According to DFT-HSE06, SbScTe₃ [R3m] has a calculated least direct gap of 1.01 eV and a calculated band gap with spin-orbit coupling of 0.41 eV.